Simulation summary

In4GaB3Al2Sb10 in C2 by PBEsol => alloy formation enthalpy from the C2221 parent compounds In2Ga2AlSb5 and In2B2AlSb5 -15.88 meV per atom